Calculated properties

Compound & Symmetry & Functional & Shear modulus [GPa] & Young's modulus [GPa] \\
\hline
trigonal ZnMnTeO$_6$ & P312 & r²SCAN+U & 66 & 173 \\
tetragonal YFe$_5$Sn & P4/nmm & DFT (r2SCAN) & 45 & 117 \\
monoclinic LiY$_2$SbO$_6$ & P2$_1$/c & DFT (r2SCAN) & 60 & 153 \\
Zr7Te12 & P3m1 & DFT (r2SCAN) & 27 & 66 \\
triclinic PrBi$_8$Fe$_7$(BO$_3$)$_{16}$ & P1 & r²SCAN+U & 59 & 155 \\
rhombohedral Ti$_{10}$Sn$_2$C$_9$ & R-3m & DFT (r2SCAN) & 136 & 330 \\
cubic Ti$_2$MnCo & Fm-3m & DFT (r2SCAN) & 98 & 249 \\
La3Zn22 & I41/amd & r²SCAN+rVV10 & 53 & 132 \\
trigonal Ca$_2$MnO$_3$ & P-3m1 & DFT (r2SCAN) & 64 & 166 \\
monoclinic Ca$_3$UO$_6$ & P2$_1$/c & DFT (r2SCAN) & 53 & 137 \\
hexagonal LaOsSiH$_2$ & P6$_3$/mmc & DFT-PBEsol & 54 & 142 \\
rhombohedral Tl$_2$Cr$_3$O$_{12}$ & R-3 & r²SCAN+U & 11 & 28 \\